Within r2SCAN+U, Ca2MnO6Ru (space group P21/c, monoclinic) is found to have an atomic volume of 11.1 Å3/atom. Within r²SCAN, MgAu5Sb (space group P4/mmm) is found to have an Au 5d projected DOS at the Fermi level (states/eV per Au atom) of 0.11, a Sb 5s projected DOS at the Fermi level (states/eV per Sb atom) of 0.061 and a Sb 5p projected DOS at the Fermi level (states/eV per Sb atom) of 0.74. Within r2SCAN+rVV10, FrHPo (space group Amm2, orthorhombic) is found to have a (ρλ)_max (worst transport axis) of 370 ×10⁻¹⁶ Ω m². Within r²SCAN, HfP4YZr2 (space group P2/m, monoclinic) is found to have a reflectivity for light of wavelength 450 nm of 36 %, a reflectivity for light of wavelength 550 nm of 33 %, a reflectivity for light of wavelength 633 nm of 35 % and a reflectivity for light of wavelength 650 nm of 36 %. In5S8Tl (space group Cm, monoclinic) was studied in r2SCAN shifted to the HSE06 gap, where its calculated absorption onset relative to the band gap equals 0.18 eV, its absorption threshold for vertical transitions at α = 10 μm⁻¹ equals 3.18 eV, its direct optical absorption coefficient α at λ = 589 nm equals 0.00 per μm and its η_max of an ideal 0.5 μm thick solar cell (direct transitions only) equals 7.9 %. Within r2SCAN shifted to the HSE06 gap with spin–orbit coupling, Cl4LiNaPb (space group Imma, orthorhombic) is found to have a refractive index in the long-wavelength limit of 1.84, an electronic part of the relative permittivity (εel) of 3.39, a real part of the complex refractive index at 589 nm of 1.90, a long-wavelength Δn of 0.024, a 589 nm birefringence of 0.030 and a V-number of 21. Within r2SCAN+U shifted to the HSE06 gap, F2Fe3O2 (space group Pmma, orthorhombic) is found to have a refractive index in the long-wavelength limit of 1.86, an electronic part of the relative permittivity (εel) of 3.45, a real part of the complex refractive index at 589 nm of 1.92, a long-wavelength Δn of 0.067, a 589 nm birefringence of 0.095 and an absorption threshold for vertical transitions at α = 1 μm⁻¹ of 2.72 eV. HfMg3N6Zr2 (space group C2/m, monoclinic) was studied in r²SCAN, where its mean Bader charge on magnesium atoms equals 1.72 e, its mean Bader charge on hafnium atoms equals 2.37 e, its mean Bader charge on zirconium atoms equals 2.32 e and its mean Bader charge on nitrogen atoms equals -2.03 e. CaP2Pt8 (space group C2/m, monoclinic) was studied in r²SCAN, where its interband ε2 at 0.5 eV equals 83, its interband ε2 at 0.75 eV equals 52, its interband ε2 at 1 eV equals 41, its interband ε2 at 1.25 eV equals 33, its interband ε2 at 1.5 eV equals 28 and its interband ε2 at 2 eV equals 19. Within r²SCAN, Ca6PtRh2 (space group Immm, orthorhombic) is found to have a minimum Rh–Rh interatomic distance of 2.60 angstrom, a minimum calcium–rhodium bond distance d_min of 2.83 angstrom, a minimum rhodium–platinum bond distance d_min of 2.95 angstrom and a minimum calcium–platinum bond distance d_min of 3.11 angstrom. Within r²SCAN, Mg2WB6 (space group P6/mmm) is found to have a DOS at the Fermi level of 0.16 per eV per atom. Within r²SCAN, NRuSr2Zn (space group P4/mmm, tetragonal) is found to have an interband ε2 at 3 eV of 4.7 and an interband ε2 at 5 eV of 4.5.